Relaxed structures from a DFT study of interstitial Pt in In4AsP3 (P-43m)

They can include metastable forms and reference structures, such as a clean host or a free molecule. Learned potentials proposed many of the starting structures, and made any amorphous part.

A periodic cell (As6In24P18Pt), relaxed in DD-RSH-CAM with forces of up to 0.13 eV/Å left:
49
Lattice="-5.9341 -5.9341 5.9341 -5.9341 5.9341 5.9341 -5.9341 0 -11.8683" pbc="T T T"
In -7.487 1.49 -7.491
P -8.939 -2.989 -6.011
As -5.911 0.032 -6.007
P -8.929 2.928 -5.965
As -11.853 -5.924 -5.923
In -7.431 -1.505 -4.624
In -10.396 1.462 -4.464
In -10.337 -4.404 -4.41
P -11.935 -2.986 -3.016
P -8.921 0.004 -2.971
P -2.961 -0.006 -2.969
P -11.886 2.928 -2.988
P -5.943 2.952 -2.986
Pt -7.93 -2.091 -2.064
In -13.421 1.482 -1.566
In -10.537 -1.511 -1.509
In -4.421 -1.514 -1.512
In -7.456 1.503 -1.524
In -10.382 4.367 -1.524
P -8.929 -2.96 0.009
As -11.946 0.017 0.009
As -5.945 -0.006 -0.006
P -8.91 2.952 -0.003
In -10.363 -4.451 1.508
In -13.402 -1.571 1.476
In -7.466 -1.514 1.501
In -10.367 1.471 1.481
In -4.446 1.495 1.496
In -7.462 4.4 1.518
P -5.96 -2.982 2.943
P -14.874 -0.084 2.926
P -2.988 -0.029 2.938
P -11.819 2.966 2.944
P -8.915 -0.004 2.967
P -5.945 2.951 2.967
In -7.433 -4.446 4.42
In -10.367 -1.531 4.401
In -4.464 -1.52 4.381
In -13.372 1.298 4.412
In -7.463 1.505 4.417
In -4.451 4.42 4.423
P -8.925 -3 5.9
As -5.968 -0.033 5.901
P -8.896 2.967 5.934
As -11.843 -0.053 5.964
In -7.491 -1.528 7.392
In -10.367 1.524 7.43
In -7.431 4.422 7.428
P -8.937 -0.033 8.863

A periodic cell (As6In24P18Pt, charge +4), relaxed in DD-RSH-CAM with forces of up to 0.11 eV/Å left:
49
Lattice="-5.9341 -5.9341 5.9341 -5.9341 5.9341 5.9341 -5.9341 0 -11.8683" pbc="T T T"
In -7.492 1.434 -7.441
As -5.891 0.025 -5.977
P -8.963 2.909 -5.99
As -11.845 -0.076 -5.928
P -8.787 -2.993 -5.814
In -10.347 1.431 -4.455
In -10.728 -4.429 -4.435
In -7.338 -1.424 -4.34
P -2.964 -0.013 -2.983
P -11.826 2.975 -3.048
P -11.997 -2.911 -2.922
P -5.868 -2.892 -2.903
P -8.891 0.037 -2.929
P -5.881 2.942 -2.935
In -13.394 1.466 -1.805
In -10.305 -1.583 -1.603
In -4.357 -1.466 -1.452
In -7.397 1.491 -1.457
In -10.407 4.331 -1.466
In -7.375 -4.3 -1.433
P -8.937 -2.915 0.042
As -5.905 -0.007 0.023
P -8.838 2.997 -0.019
As -11.835 0.128 0.125
Pt -13.939 0.952 0.948
In -10.327 -4.447 1.511
In -13.382 -1.804 1.481
In -7.428 -1.467 1.518
In -1.569 -1.54 1.484
In -4.444 1.51 1.531
In -7.41 4.445 1.537
In -10.238 1.634 1.629
P -5.979 -3.033 2.924
P -14.735 0.132 2.933
P -2.974 -0.052 2.962
P -8.86 0.014 2.988
P -5.923 2.97 2.975
In -4.524 -1.538 4.303
In -7.522 -4.402 4.394
In -10.344 -1.454 4.426
In -7.381 1.5 4.431
P -8.958 -2.985 5.915
As -11.9 -0.008 5.912
P -8.879 2.92 5.913
As -6.04 5.883 5.859
In -7.519 -1.517 7.365
In -10.401 1.525 7.362
P -8.991 -0.031 8.811
In -10.375 -1.497 10.347

A periodic cell (As6In24P18Pt, charge -2), relaxed in DD-RSH-CAM:
49
Lattice="-5.9341 -5.9341 5.9341 -5.9341 5.9341 5.9341 -5.9341 0 -11.8683" pbc="T T T"
In -7.542 1.44 -7.503
P -8.915 -2.969 -6.165
As -5.857 0.038 -6.037
P -8.967 2.902 -6.006
As -11.635 -5.731 -5.722
In -7.424 -1.505 -4.69
In -13.276 4.498 -4.517
In -10.341 1.458 -4.412
In -9.89 -3.961 -3.974
P -12.101 -2.985 -3.026
P -8.878 0.019 -2.951
P -11.918 2.907 -3.025
P -5.924 -2.936 -2.944
P -2.924 0.003 -2.935
Pt -8.377 -2.379 -2.416
In -13.43 1.445 -1.624
In -7.481 1.567 -1.555
In -10.663 -1.529 -1.504
In -4.412 -1.515 -1.52
In -10.382 4.255 -1.524
P -8.921 -2.944 0.003
As -5.977 0.001 -0.043
As -11.967 0.047 0.062
P -8.893 2.942 0.066
In -10.284 -4.434 1.497
In -13.405 -1.671 1.458
In -7.49 -1.509 1.485
In -4.463 1.488 1.47
In -10.384 1.531 1.568
In -7.44 4.41 1.551
P -11.819 -3.004 2.928
P -6.005 -3.001 2.928
P -14.861 -0.252 2.938
P -3.007 -0.056 2.877
P -8.896 0.009 2.981
P -5.927 2.948 2.99
In -4.496 -1.526 4.314
In -10.351 -1.536 4.379
In -13.416 1.265 4.394
In -7.335 -4.535 4.499
In -7.446 1.501 4.451
In -4.528 4.484 4.498
P -8.934 -3.042 5.852
As -5.942 -0.043 5.924
As -11.831 -0.054 5.954
P -8.873 2.992 5.951
In -7.568 -1.529 7.349
In -10.368 1.542 7.427
P -8.991 -0.055 8.848

A periodic cell (As6In24P18Pt, charge -1, net moment 1 μB), relaxed in DD-RSH-CAM:
49
Lattice="-5.9341 -5.9341 5.9341 -5.9341 5.9341 5.9341 -5.9341 0 -11.8683" pbc="T T T"
In -7.533 1.459 -7.502
P -8.911 -2.947 -6.112
As -5.855 0.055 -6.046
P -8.963 2.914 -5.992
As -11.657 -5.744 -5.74
In -7.4 -1.473 -4.687
In -10.374 1.453 -4.443
In -9.97 -4.032 -4.043
P -12.048 -2.954 -2.997
P -5.943 -2.954 -2.971
P -8.912 -0.012 -2.98
P -11.911 2.919 -3.026
P -5.92 2.919 -3
P -2.937 -0.014 -2.944
Pt -8.332 -2.375 -2.38
In -13.428 1.466 -1.604
In -10.642 -1.481 -1.477
In -4.437 -1.521 -1.523
In -7.48 1.504 -1.547
In -10.384 4.294 -1.536
P -8.931 -2.968 -0.021
As -5.965 -0.006 -0.026
P -8.902 2.935 0.025
As -11.977 0.062 0.07
In -10.303 -4.445 1.506
In -13.409 -1.64 1.464
In -7.482 -1.528 1.468
In -10.373 1.517 1.548
In -4.457 1.498 1.485
In -7.453 4.393 1.535
P -5.997 -3.006 2.929
P -3 -0.05 2.89
P -14.836 -0.182 2.958
P -8.904 -0.014 2.962
P -5.934 2.953 2.989
In -4.499 -1.521 4.326
In -10.354 -1.555 4.376
In -13.353 1.256 4.442
In -7.463 1.5 4.427
In -7.351 -4.53 4.488
In -4.521 4.483 4.492
P -8.926 -3.04 5.864
As -5.963 -0.038 5.904
P -8.881 2.992 5.934
As -11.798 -0.077 5.984
In -7.546 -1.525 7.355
In -10.345 1.544 7.439
In -7.357 4.494 7.352
P -8.968 -0.051 8.866

A periodic cell (As6In24P18Pt, charge +3, net moment 1 μB), relaxed in DD-RSH-CAM:
49
Lattice="-5.9341 -5.9341 5.9341 -5.9341 5.9341 5.9341 -5.9341 0 -11.8683" pbc="T T T"
In -7.489 1.444 -7.436
As -5.911 0.02 -5.959
P -8.951 2.919 -5.979
As -11.847 -0.065 -5.927
P -8.808 -2.993 -5.831
In -10.684 -4.382 -4.466
In -10.341 1.441 -4.454
In -7.353 -1.448 -4.355
P -2.97 -0.014 -2.991
P -11.822 2.968 -3.035
P -11.976 -2.921 -2.916
P -5.878 -2.915 -2.916
P -8.878 0.031 -2.948
P -5.876 2.934 -2.931
In -13.422 1.518 -1.759
In -10.324 -1.533 -1.589
In -4.375 -1.474 -1.468
In -7.412 1.498 -1.46
In -10.406 4.386 -1.491
In -7.391 -4.324 -1.447
As -0.092 -0.039 -0.059
P -8.938 -2.914 0.019
As -5.913 -0.004 0.02
P -8.863 3.009 -0.028
As -11.812 0.075 0.095
Pt -13.938 0.908 0.954
In -10.329 -4.441 1.497
In -13.369 -1.775 1.501
In -7.434 -1.48 1.513
In -4.439 1.505 1.53
In -7.414 4.433 1.529
In -10.257 1.61 1.597
P -5.977 -3.032 2.927
P -2.973 -0.053 2.968
P -8.863 0.016 2.982
P -14.751 0.084 2.958
P -5.918 2.972 2.98
In -4.519 -1.543 4.322
In -7.518 -4.417 4.396
In -10.341 -1.46 4.427
In -7.389 1.501 4.433
P -8.945 -2.981 5.92
As -11.898 -0.008 5.913
P -8.884 2.931 5.916
In -7.502 -1.516 7.385
In -10.394 1.515 7.37
In -7.489 4.393 7.425
P -8.971 -0.019 8.826
In -10.367 -1.49 10.355

A periodic cell (As6In24P18Pt, charge +2, net moment 2 μB), relaxed in DD-RSH-CAM:
49
Lattice="-5.9341 -5.9341 5.9341 -5.9341 5.9341 5.9341 -5.9341 0 -11.8683" pbc="T T T"
In -7.486 1.498 -7.473
P -8.818 -3.037 -5.959
As -5.875 0.057 -6.002
P -8.897 2.952 -5.957
As -11.874 -0.002 -5.91
In -10.6 -4.44 -4.453
In -10.358 1.529 -4.452
In -7.423 -1.266 -4.44
Pt -7.937 -3.92 -3.923
P -11.922 -2.949 -2.958
P -2.97 -0.039 -2.987
P -11.844 2.993 -3.01
P -5.915 2.954 -2.97
P -8.92 0.056 -2.949
In -10.308 -1.561 -1.561
In -13.294 1.457 -1.58
In -4.418 -1.49 -1.468
In -7.412 1.522 -1.508
In -10.363 4.401 -1.506
In -7.424 -4.429 -1.267
As -11.799 -0.044 -0.063
As -5.952 -0.017 -0.001
P -8.859 2.986 -0.03
P -8.908 -2.937 0.065
In -13.299 -1.568 1.43
In -10.272 1.45 1.435
In -10.344 -4.43 1.541
In -4.425 1.482 1.498
In -7.422 4.402 1.518
In -7.406 -1.506 1.554
P -14.753 -0.022 2.881
P -11.834 2.897 2.879
P -5.92 -3.008 2.984
P -8.869 -0.002 2.975
P -2.975 -0.04 2.964
P -5.915 2.946 2.957
In -7.466 -4.447 4.409
In -10.322 -1.533 4.393
In -4.477 -1.488 4.432
In -7.414 1.503 4.42
P -8.903 -2.996 5.923
P -8.905 2.934 5.916
As -5.96 5.859 5.868
As -11.802 -0.06 5.959
In -7.474 -1.514 7.414
In -7.472 4.405 7.428
In -10.338 1.504 7.452
P -8.889 -0.009 8.886
In -10.322 -1.535 10.319

A periodic cell (As6In24P18Pt, charge +2), relaxed in r2SCAN+rVV10:
49
Lattice="-5.9341 -5.9341 5.9341 -5.9341 5.9341 5.9341 -5.9341 0 -11.8683" pbc="T T T"
P -8.91 -0.039 -8.887
In -7.476 1.512 -7.467
As -5.873 0.063 -5.983
P -8.861 -3.111 -5.895
As -11.877 0.003 -5.891
P -8.898 2.962 -5.949
In -7.617 -1.216 -4.611
In -10.581 -4.445 -4.471
In -10.379 1.56 -4.44
Pt -7.672 -3.78 -3.808
P -11.918 -2.961 -2.973
P -14.821 -0.015 -2.973
P -2.969 -0.035 -2.994
P -8.948 0.077 -2.95
P -11.889 2.995 -3.002
In -10.309 -1.576 -1.573
In -13.308 1.452 -1.55
In -4.401 -1.468 -1.457
In -7.406 1.523 -1.528
In -10.396 4.415 -1.533
In -7.575 -4.599 -1.233
As -11.786 -0.054 -0.07
P -8.847 3.02 -0.07
As -5.954 -0.008 0.001
P -8.921 -2.954 0.063
In -13.316 -1.534 1.435
In -10.198 1.412 1.385
In -7.375 -1.55 1.535
In -1.553 -1.522 1.49
In -4.43 1.484 1.501
In -7.41 4.397 1.524
In -10.36 -4.411 1.563
P -14.786 0.044 2.837
P -11.672 2.86 2.899
P -11.865 -2.952 2.963
P -5.907 -3.036 2.995
P -8.832 -0.034 2.955
P -5.918 2.938 2.965
In -7.466 -4.458 4.422
In -10.316 -1.528 4.386
In -4.501 -1.475 4.427
In -7.415 1.492 4.42
P -8.906 -2.996 5.922
P -8.906 2.933 5.911
As -5.98 5.85 5.874
As -11.783 -0.057 5.963
In -7.476 -1.52 7.42
In -10.322 1.502 7.457
In -10.337 -1.53 10.33
